Within r2SCAN, the 108 O atoms in amorphous In-Ga mixed oxide with a molar In-to-Ga ratio of 1:5 (non-defective cell, melt-quench realization 6) (remark: not checked against measurements; a learned potential made the glass) is found to have a mean initial-state O 1s BE shift of the 6 atoms with 2 Ga nearest neighbors (vs. the overall O mean) of -0.80 eV, a mean initial-state O 1s BE shift of the 43 atoms with 3 Ga nearest neighbors (vs. the overall O mean) of 0.14 eV, a mean O 1s core-level binding-energy shift in the initial-state approximation for the 5 sites coordinated by 2 In and 1 Ga, referenced to the mean of all O sites of -0.22 eV, a mean O 1s core-level binding-energy shift in the initial-state approximation for the 4 sites coordinated by 2 In and 2 Ga, referenced to the mean of all O sites of 0.41 eV, a mean O 1s core-level binding-energy shift in the initial-state approximation for the 46 sites coordinated by 1 In and 2 Ga, referenced to the mean of all O sites of -0.06 eV and a mean O 1s core-level binding-energy shift in the initial-state approximation for the 3 sites coordinated by 1 In and 3 Ga, referenced to the mean of all O sites of 0.39 eV. Within r2SCAN, the 18 O atoms (those within 4 Å of the defect) at an O vacancy with one H 2.5 Å away (charge -1; as H on metal; the missing O was bonded to 2 Ga and 2 Zn; the metals nearest to the vacant site are Zn at 1.6 Å, Ga at 2.1 Å, Ga at 2.2 Å, Zn at 2.4 Å and Ga at 3.6 Å) in amorphous Ga-Zn mixed oxide with a molar Ga-to-Zn ratio of 2:1 (remark: not checked against measurements; a learned potential made the glass; metals trap two of the electrons; without the cell's charged background, about 0.2 eV higher per unit of positive charge) is found to have a mean initial-state O 1s core-level shift (CLS) in binding energy vs. the same atoms without the defect of -0.10 eV. Within r2SCAN, the 12 non-hydroxyl O atoms (those within 4 Å of the defect) at interstitial H (charge +1; as a hydroxyl; nearest metals In at 2.5 Å, In at 2.5 Å, In at 2.7 Å, Zn at 3.0 Å and In at 3.3 Å) in amorphous indium gallium zinc oxide with an atomic ratio of In:Ga:Zn = 2:1:2 (remark: not checked against measurements; a learned potential made the glass; without the cell's charged background, about 0.2 eV higher per unit of positive charge) is found to have a mean initial-state O 1s core-level shift (CLS) in binding energy vs. the same atoms without the defect of 0.11 eV. Within r2SCAN, the 11 O atoms (those within 4 Å of the defect) at an O vacancy holding one H (charge -1; as H on metal; the missing O was bonded to 3 Ga; nearest metals Ga at 1.9 Å, Ga at 2.2 Å, Ga at 2.5 Å, Ga at 2.5 Å and Ga at 2.9 Å) in amorphous In-Ga oxide (In:Ga = 1:2) (remark: not checked against measurements; a learned potential made the glass; metals trap two of the electrons, and in HSE06 such forms are almost never as stable as charge +1; includes a lasting rearrangement of the glass; without the cell's charged background, about 0.2 eV higher per unit of positive charge) is found to have a mean initial-state O 1s core-level shift (CLS) in binding energy vs. the same atoms without the defect of -0.10 eV. Within r2SCAN, the 13 non-hydroxyl O atoms (those within 4 Å of the defect) at interstitial H (charge +1; as a hydroxyl; nearest metals In at 2.3 Å, In at 2.5 Å, In at 2.8 Å, In at 2.8 Å and In at 2.8 Å) in amorphous In-Ga mixed oxide with a molar In-to-Ga ratio of 2:1 (remark: not checked against measurements; a learned potential made the glass; without the cell's charged background, about 0.2 eV higher per unit of positive charge) is found to have a mean initial-state O 1s core-level shift (CLS) in binding energy vs. the same atoms without the defect of -0.03 eV. The 12 O atoms (those within 4 Å of the defect) at an O vacancy (charge 0; the missing O was bonded to 2 Ga and 1 Zn; nearest metals Ga at 0.9 Å, Ga at 2.0 Å, Zn at 2.2 Å, Zn at 2.9 Å and Ga at 3.2 Å) in amorphous indium gallium zinc oxide with an atomic ratio of In:Ga:Zn = 2:3:1 was studied in r2SCAN (remark: not checked against measurements; a learned potential made the glass; includes a lasting rearrangement of the glass), where its mean initial-state O 1s core-level shift (CLS) in binding energy vs. the same atoms without the defect equals 0.08 eV. The 13 non-hydroxyl O atoms (those within 4 Å of the defect) at interstitial H (charge +1; as a hydroxyl; nearest metals Zn at 2.4 Å, Zn at 2.5 Å, Zn at 2.5 Å, Zn at 2.7 Å and In at 3.2 Å) in amorphous indium gallium zinc oxide with an atomic ratio of In:Ga:Zn = 1:1:4 was studied in r2SCAN (remark: not checked against measurements; a learned potential made the glass; without the cell's charged background, about 0.2 eV higher per unit of positive charge), where its mean initial-state O 1s core-level shift (CLS) in binding energy vs. the same atoms without the defect equals 0.14 eV.